crystal, symmetry, theory, result
monoclinic InGaAl2S6, No. 15, DFT-r2SCAN, electron mass 7° off the a-axis 0.29 m₀; electron effective mass at 7° from the normal to the ab plane 0.43 m₀; b-axis electron effective mass 0.45 m₀
trigonal LaGaTeO6, No. 163, DFT-r2SCAN, ab-plane effective electron mass 0.57 m₀; effective mass of electrons along the crystallographic c axis 0.75 m₀
monoclinic Rb4RuO4, No. 12, DFT-r2SCAN, electron mass 5° off the a-axis 12 m₀; b-axis electron effective mass 18 m₀
orthorhombic CsDyMnS3, No. 63, r2SCAN+rVV10, effective mass of electrons along the crystallographic c axis 1.5 m₀; electron effective mass along the a axis 1.9 m₀; b-axis electron effective mass 18 m₀
orthorhombic CsNaZrSe3, No. 63, r2SCAN+rVV10, effective mass of electrons along the crystallographic c axis 0.32 m₀; electron effective mass along the a axis 0.62 m₀; b-axis electron effective mass 9.7 m₀
monoclinic SrCo2(HAsO4)(AsO4)(OH)·H2O, No. 14, r2SCAN+U, effective mass of electrons at an angle of 11° to the crystallographic c axis 0.47 m₀; b-axis electron effective mass 0.49 m₀; electron effective mass at 11° from the normal to the bc plane 0.50 m₀
trigonal NaCuCdS2, No. 156, DFT-r2SCAN, ab-plane effective electron mass 0.17 m₀; effective mass of electrons along the crystallographic c axis 0.31 m₀
orthorhombic BiRh(SeO3)3, No. 19, DFT-r2SCAN, effective mass of electrons along the crystallographic c axis 1.0 m₀; b-axis electron effective mass 1.2 m₀; electron effective mass along the a axis 1.5 m₀
triclinic C24H24N2O2, No. 2, r2SCAN+rVV10, electron mass 5° off the a-axis 1.1 m₀; electron effective mass at 4° from the b axis 5.3 m₀
monoclinic Ba3MoO6, No. 12, DFT-r2SCAN, b-axis electron effective mass 0.67 m₀; effective mass of electrons at an angle of 20° to the crystallographic c axis 0.89 m₀; electron effective mass at 20° from the normal to the bc plane 1.9 m₀
monoclinic K2HgF5, No. 15, DFT-r2SCAN, electron effective mass along the a axis 10 m₀; b-axis electron effective mass 39 m₀
tetragonal P3BrCl14, No. 87, r2SCAN+rVV10, ab-plane effective electron mass 2.2 m₀; effective mass of electrons along the crystallographic c axis 1.1 m₀